Calculated properties

According to r²SCAN, B-Ta2O5 has a main component Vzz of the EFG tensor at Ta of 12.4 ×10²¹ V/m², a Ta quadrupolar asymmetry parameter ηQ of 0.57, a magnitude of CQ(Ta) of 949 MHz and a highest-frequency Ta NQR line of 196 MHz. According to r²SCAN, Ga4 Sc1 Ti2 (I4/mmm) has a main component Vzz of the EFG tensor at Sc of 3.97 ×10²¹ V/m², a Sc quadrupolar asymmetry parameter ηQ of 0.00, a magnitude of CQ(Sc) of 21.1 MHz, a highest-frequency Sc NQR line of 4.52 MHz, a main component Vzz of the EFG tensor at Ti of -2.61 ×10²¹ V/m² and a Ti quadrupolar asymmetry parameter ηQ of 0.00. According to r²SCAN, Mg2 Na3 O6 Tc1 (C2/m) has a main component Vzz of the EFG tensor at Mg of 0.60 ×10²¹ V/m², a Mg quadrupolar asymmetry parameter ηQ of 0.33, a magnitude of CQ(Mg) of 2.87 MHz, a highest-frequency Mg NQR line of 0.844 MHz, a main component Vzz of the EFG tensor at Tc of -10.3 ×10²¹ V/m² and a Tc quadrupolar asymmetry parameter ηQ of 0.34. At the r²SCAN level, Ga3 Ge2 La3 Pd1 (P-62m) shows a main component Vzz of the EFG tensor at La of 5.13 ×10²¹ V/m², a La quadrupolar asymmetry parameter ηQ of 0.66, a magnitude of CQ(La) of 25.6 MHz, a highest-frequency La NQR line of 5.23 MHz, a main component Vzz of the EFG tensor at Pd of -1.96 ×10²¹ V/m² and a Pd quadrupolar asymmetry parameter ηQ of 0.00. According to r²SCAN, YSbF8 (P21/m) has a main component Vzz of the EFG tensor at Y of 8.32 ×10²¹ V/m², an Y quadrupolar asymmetry parameter ηQ of 0.88, a main component Vzz of the EFG tensor at Sb of -6.61 ×10²¹ V/m², a Sb quadrupolar asymmetry parameter ηQ of 0.36, a magnitude of CQ(Sb) of 86.8 MHz and a highest-frequency Sb NQR line of 25.4 MHz. According to r2SCAN+rVV10, C2H12BI3N2 (P21/m) has a main component Vzz of the EFG tensor at B of -1.90 ×10²¹ V/m², a B quadrupolar asymmetry parameter ηQ of 0.75, a magnitude of CQ(B) of 1.86 MHz and a highest-frequency B NQR line of 1.02 MHz. At the r²SCAN level, Ga3 Ir1 Ti2 (P63/mmc) shows a main component Vzz of the EFG tensor at Ti of -3.67 ×10²¹ V/m², a Ti quadrupolar asymmetry parameter ηQ of 0.04, a magnitude of CQ(Ti) of 21.9 MHz and a highest-frequency Ti NQR line of 4.70 MHz. At the r2SCAN+rVV10 level, Ag1 Se2 Sn2 Te1 (Cmc21) shows a main component Vzz of the EFG tensor at Se of -14.8 ×10²¹ V/m² and a Se quadrupolar asymmetry parameter ηQ of 0.45.